Simulation summary

P63mc phase of GaN incorporating 2.7×10²¹ Si atoms per cm³ in place of 6.25% of its Ga atoms, without spin-orbit coupling, periodic arrangement of neutral dopant atoms, undoped bulk r2SCAN cell dimensions
functional: HSE06 on r²SCAN geometries
remark: not checked against measurements
ratio of free-electron concentration to dopant concentration: 1
calculated undoped host band gap: 3.199 eV

heavily doped InAs (F-43m) with 3.12% substitution of In by Sn ([Sn] = 5.6×10²⁰ cm⁻³), periodic impurity array (q = 0), undoped r2SCAN+rVV10 latt. params., w/o SOC
functional: HSE06 on r²SCAN geometries
remark: not checked against measurements
ratio of free-electron concentration to dopant concentration: 1
calculated undoped host band gap: 0.381 eV

β-Ga2O3 (C2/m) with Sn on 2.5% of the Ga sites (9.5×10²⁰ cm⁻³), periodic array of neutral dopants, site beside 6 O, at the undoped r2SCAN lattice, no spin-orbit coupling
functional: DFT (r2SCAN)
remark: not checked against measurements
ratio of free-electron concentration to dopant concentration: 1

GaN (P63mc) with Te on 2.78% of the N sites (1.2×10²¹ cm⁻³), periodic array of neutral dopants, at the undoped r2SCAN lattice, no spin-orbit coupling
functional: TASK on r²SCAN geometries
remark: not checked against measurements
ratio of free-electron concentration to dopant concentration: 1

P63mc phase of ZnO incorporating 1.2×10²¹ Y atoms per cm³ in place of 2.78% of its Zn atoms, without spin-orbit coupling, periodic arrangement of neutral dopant atoms, undoped bulk r2SCAN cell dimensions
functional: HSE06 on r²SCAN geometries
remark: not checked against measurements
ratio of free-electron concentration to dopant concentration: 1
calculated undoped host band gap: 2.514 eV

P63mc phase of ZnO incorporating 1.2×10²¹ B atoms per cm³ in place of 2.78% of its Zn atoms, without spin-orbit coupling, periodic arrangement of neutral dopant atoms, undoped bulk r2SCAN cell dimensions
functional: LAK on r²SCAN geometries
remark: not checked against measurements
ratio of free-electron concentration to dopant concentration: 1

InGaZnO4 (R3m) with Si on 11.1% of the Zn sites (1.4×10²¹ cm⁻³), crystal with Ga and Zn in separate layers, periodic array of neutral dopants, at the undoped r2SCAN lattice, no spin-orbit coupling
functional: DFT (r2SCAN)
remark: not checked against measurements
ratio of free-electron concentration to dopant concentration: 2

SiGe (F-43m) with Bi on 3.12% of the Ge sites (7.3×10²⁰ cm⁻³), ordered alloy, periodic array of neutral dopants, at the undoped r2SCAN lattice, no spin-orbit coupling
functional: HSE06 on r²SCAN geometries
remark: not checked against measurements
ratio of free-electron concentration to dopant concentration: 1
calculated undoped host band gap: 1.091 eV

heavily arsenic-doped germanium (Fd-3m, 3.12% of sites substituted, 1.4×10²¹ cm⁻³), periodically doped with neutral impurities, r2SCAN cell parameters from before doping, excluding SOC, CB edge read at the L point
functional: LAK on r²SCAN geometries
remark: not checked against measurements
ratio of free-electron concentration to dopant concentration: 1

Si3Ge (P-4m2) with P on 3.12% of the Ge sites (3.8×10²⁰ cm⁻³), ordered alloy, periodic array of neutral dopants, at the undoped r2SCAN lattice, no spin-orbit coupling
functional: HSE06 on r²SCAN geometries
remark: not checked against measurements
ratio of free-electron concentration to dopant concentration: 1
calculated undoped host band gap: 0.905 eV

SnO2 (P42/mnm) with Mo on 2.08% of the Sn sites (5.7×10²⁰ cm⁻³), periodic array of neutral dopants, at the undoped r2SCAN lattice, no spin-orbit coupling
functional: DFT (r2SCAN)
remark: not checked against measurements; one dopant per cell can't show mixed charge states; dopant states pin the Fermi level, so the carrier count is an estimate
ratio of free-electron concentration to dopant concentration: 0.18

ZnO (P63mc) with H on 6.25% of the O sites (2.6×10²¹ cm⁻³), periodic array of neutral dopants, at the undoped r2SCAN lattice, site symmetry 3m, no spin-orbit coupling
functional: TASK on r²SCAN geometries
remark: not checked against measurements; another form is close in energy, and other methods may prefer it
ratio of free-electron concentration to dopant concentration: 1

fluorine-doped P6₃mc ZnO with 2.08% substitution on the oxygen sublattice (8.8×10²⁰ dopant atoms/cm³), without spin-orbit coupling, periodic arrangement of neutral dopant atoms, undoped bulk r2SCAN cell dimensions
functional: TASK on r²SCAN geometries
remark: not checked against measurements
ratio of free-electron concentration to dopant concentration: 1

InGaZnO4 (R3m) with Ta on 25% of the Ga sites (3.1×10²¹ cm⁻³), crystal with Ga and Zn in separate layers, periodic array of neutral dopants, at the undoped r2SCAN lattice, no spin-orbit coupling
functional: TASK on r²SCAN geometries
remark: not checked against measurements; one dopant per cell can't show mixed charge states
ratio of free-electron concentration to dopant concentration: 1

Br-doped SnO2 (P42/mnm, 3.12% of O sites substituted, 1.7×10²¹ cm⁻³), periodic array of neutral dopants, at the undoped r2SCAN lattice, site symmetry m, no spin-orbit coupling
functional: HSE06 on r²SCAN geometries
remark: not checked against measurements; another form is close in energy, and other methods may prefer it
ratio of free-electron concentration to dopant concentration: 1

4H-SiC (P63mc) doped with 7.6×10²⁰ cm⁻³ P (1.56% of the C sublattice), neutral impurity under periodic boundary conditions, hexagonal-layer site surrounded by 4 Si, site-symmetry group 3m, cell held at the undoped r2SCAN lattice, without spin-orbit coupling
functional: TASK on r²SCAN geometries
remark: not checked against measurements; another form is close in energy, and other methods may prefer it
ratio of free-electron concentration to dopant concentration: 1

c-Ge (Fd-3m) at a substitutional As doping level of 8.1×10²⁰ cm⁻³ (atomic fraction 1.85%), periodically doped with neutral impurities, r2SCAN cell parameters from before doping, excluding SOC, CB edge read at the L point
functional: LAK on r²SCAN geometries
remark: not checked against measurements
ratio of free-electron concentration to dopant concentration: 1

InGaZnO4 (R3m) with Ta on 25% of the Zn sites (3.1×10²¹ cm⁻³), crystal with Ga and Zn in separate layers, periodic array of neutral dopants, at the undoped r2SCAN lattice, site symmetry m, no spin-orbit coupling
functional: DFT (r2SCAN)
remark: not checked against measurements; another form is close in energy, and other methods may prefer it; one dopant per cell can't show mixed charge states
ratio of free-electron concentration to dopant concentration: 2

heavily doped SiGe (F-43m) with 3.7% substitution of Ge by Bi ([Bi] = 8.7×10²⁰ cm⁻³), ordered alloy phase, periodic dopants in the neutral charge state, undoped r2SCAN lattice vectors, spin-orbit effects omitted
functional: TASK on r²SCAN geometries
remark: not checked against measurements
ratio of free-electron concentration to dopant concentration: 1

InGaZnO4 (R3m) with [Lu_Zn] = 7.7×10²⁰ cm⁻³ (6.25% of all Zn sites), crystalline, separate Ga and Zn layers, periodic dopants (q = 0), undoped r2SCAN cell, w/o SOC
functional: LAK on r²SCAN geometries
remark: not checked against measurements
ratio of free-electron concentration to dopant concentration: 1

gallium-doped P6₃mc ZnO with 2.08% substitution on the zinc sublattice (8.8×10²⁰ dopant atoms/cm³), without spin-orbit coupling, periodic arrangement of neutral dopant atoms, undoped bulk r2SCAN cell dimensions
functional: HSE06 on r²SCAN geometries
remark: not checked against measurements
ratio of free-electron concentration to dopant concentration: 1
calculated undoped host band gap: 2.513 eV

c-Si (Fd-3m) at a substitutional As doping level of 2.3×10²⁰ cm⁻³ (atomic fraction 0.463%), without spin-orbit coupling, periodic arrangement of neutral dopant atoms, undoped bulk r2SCAN cell dimensions
functional: TASK on r²SCAN geometries
remark: not checked against measurements
ratio of free-electron concentration to dopant concentration: 1

4H-SiC (P63mc) with P on 1.56% of the Si sites (7.6×10²⁰ cm⁻³), periodic array of neutral dopants, site beside 4 C (quasi-cubic), at the undoped r2SCAN lattice, site symmetry 3m, no spin-orbit coupling
functional: DFT (r2SCAN)
remark: not checked against measurements; another form is close in energy, and other methods may prefer it
ratio of free-electron concentration to dopant concentration: 1

heavily doped SiGe (F-43m) with 0.926% substitution of Ge by P ([P] = 2.2×10²⁰ cm⁻³), ordered alloy phase, periodic dopants in the neutral charge state, undoped r2SCAN lattice vectors, spin-orbit effects omitted
functional: DFT (r2SCAN)
remark: not checked against measurements
ratio of free-electron concentration to dopant concentration: 1